Computed values

| Compound | Space group | Method | Near-Fermi-level density of states (DOS, window half-width ≈ 0.4 eV) [states/eV per atom] | Spin polarisation near the Fermi level [%] | Highest spin moment of any atom [μB] |
|---|---|---|---|---|---|
| Ni8Cu3 | C2/m | optPBE-vdW | 1.416 | -45.27 | 0.559 |